Computed values

Si–O bond-breaking reaction with two HF in aqueous etching of SiO2, modeled by the Si(OSiH3)2(OH)-OSiH3 cluster, 3 further explicit waters, etchant at 1 mol/L, its parts already together, associative path by B3LYP-D4/C-PCM (remark: this method missed its lab check) => Gibbs energy rise at 25 °C (between the two points that set ωB97M-V's barrier) 70.5 kJ/mol
oxidation of the Si-Si bond in the silicon cluster model SiH(SiH3)2-SiH3 by Cl2 in aqueous solution, 3 further explicit waters, etchant at 1 mol/L, one-step oxidation by B3LYP-D4/C-PCM (remark: this method missed its lab check) => Gibbs energy rise at 25 °C (between the two points that set ωB97M-V's barrier) 82.8 kJ/mol